r²SCAN run on monoclinic Ba1 O8 Sr1 Zr3 in Cm, monoclinic finished: volume = 16 Å³ per atom
PBEsol run on tetragonal Ba1 La1 O1 in P4/nmm, tetragonal (remark: doubtful: it relaxed to a cell whose proportions differ from the given one's by over 8%) finished: volume = 36 Å³ per atom
PBEsol run on tetragonal Au8 Mg1 in I4/mmm, tetragonal, constrained to the MgPt8 lattice finished: density of states within about 0.2 eV of the Fermi level = 0.293 states/eV per atom
r²SCAN run on orthorhombic Pb1 Ta1 W2 in Ama2, orthorhombic finished: density of states within about 0.2 eV of the Fermi level = 0.460 states/eV per atom